DFT results

r2SCAN predicts that Sc3Pd2CuAl3 in P-62m has a volume of 17.1 A^3/atom.

r2SCAN predicts that L21 Ni2MnIn has a density of 8.71 g/cm³, an E_coh per atom of 3.94 eV atom⁻¹ and a DOS(EF) of 0.825 per eV per atom.